Calculated properties

1. TiP (titanium(III) phosphide) (No. 225), starting from the C2/m structure: DFT (LDA) formation energy per atom -1.25 eV atom⁻¹; vs experiment: TiP (hexagonal, P63/mmc): formation enthalpy -283 kJ/mol (298 K)